- diniobium nitride (Nb₂N) (space group P3̄1m), magnesium diffusion via vacancies, on Nb's site, paired with a vacancy of Nb: RPBE on r2SCAN geometries (remark: not checked against measurements) solute-vacancy binding energy (positive if they attract) 0.07 eV
- Ti2AlN (space group P63/mmc), Pd migration by the vacancy mechanism, on Al's site, paired with a vacancy of Al: PBEsol on r2SCAN geometries (remark: not checked against measurements) solute-vacancy binding energy (positive if they attract) -0.06 eV
- nickel monosilicide (NiSi) (space group Pnma), rhodium diffusion via vacancies, starting from Rh on Si's site and a vacancy of Si, whose lowest pair has Rh moved to Ni's site, axes b < a < c: DFT (r2SCAN) (remark: not checked against measurements; may not be converged with the cell's size; the host rearranges differently round the pair and the lone vacancy) solute-vacancy binding energy (positive if they attract) 0.63 eV
- zirconium disilicide (ZrSi₂) (space group Cmcm), cobalt diffusion via vacancies, on Si's site, paired with a vacancy of Si, axes c < a < b: DFT (r2SCAN) (remark: not checked against measurements) solute-vacancy binding energy (positive if they attract) 0.93 eV